DFT results

r²SCAN run on W2O5 (space group No. 15) finished: ΔH_f = -2.18 eV/atom [experiment: W2O5 (phase not stated): formation enthalpy -337.9 kcal/mol (298 K)]
GGA-PBEsol run on Cu2Mg7S8 (space group P-3m1) finished: ΔH_f = -1.22 eV/atom
r²SCAN run on InZr2SnTe2 (space group No. 115) finished: ΔH_f = -0.77 eV/atom
r²SCAN run on Hf3Ta2C4 (space group No. 164) finished: ΔH_f = -0.95 eV/atom
r2SCAN+rVV10 run on Sr2CaCd2Sb2F4 (space group No. 139) finished: ΔH_f = -2.55 eV/atom
r²SCAN run on ZrOsB (space group No. 141) finished: ΔH_f = -0.39 eV/atom
r²SCAN run on RbC8 (space group No. 70) finished: ΔH_f = -0.06 eV/atom [experiment: formation enthalpy -48.5 kJ/mol, or -0.0559 eV/atom (from graphite and excess metal)]
r2SCAN+rVV10 run on BeIn6F8 (space group F-43m) finished: ΔH_f = -2.15 eV/atom
r2SCAN+U run on KNaFeAlO4 (space group No. 76) finished: ΔH_f = -2.30 eV/atom
GGA-PBEsol run on Hf3V3BeGe2 (space group No. 189) finished: ΔH_f = -0.47 eV/atom
r²SCAN run on CaCu2O4 (space group No. 88) finished: ΔH_f = -1.50 eV/atom
GGA-PBEsol run on Ti2Ni8IrPtAl4 (space group No. 123) finished: ΔH_f = -0.63 eV/atom
r²SCAN run on TaB (space group Cmcm) finished: ΔH_f = -0.89 eV/atom
r2SCAN+rVV10 run on Hf5CuSn3 (space group No. 193) finished: ΔH_f = -0.46 eV/atom
r²SCAN run on pure-silica chabazite (SiO2) (space group R-3m) finished: ΔH_f = -3.00 eV/atom [experiment: SiO2 (alpha, P3121): formation enthalpy -910.94 kJ/mol (298 K)]
r²SCAN run on Y4RuAs3 (space group No. 221) finished: ΔH_f = -1.14 eV/atom
r²SCAN run on AuCu3-type YIn3 finished: ΔH_f = -0.53 eV/atom
r2SCAN+rVV10 run on Hf3B4C (space group No. 166) finished: ΔH_f = -1.07 eV/atom
r²SCAN run on Ti5Ru6Bi2 (space group I4/mmm) finished: ΔH_f = -0.60 eV/atom
r²SCAN run on Ta6C2N (space group P312) finished: ΔH_f = -0.78 eV/atom
r²SCAN run on Y3Pa4C10 (space group No. 139) finished: ΔH_f = -0.45 eV/atom
GGA-PBEsol run on Ba9SnO10 (space group No. 4) finished: ΔH_f = -2.48 eV/atom
r²SCAN run on ZrAl2Si (space group No. 119) finished: ΔH_f = -0.46 eV/atom
r²SCAN run on CaThB2N4 (space group No. 155) finished: ΔH_f = -1.51 eV/atom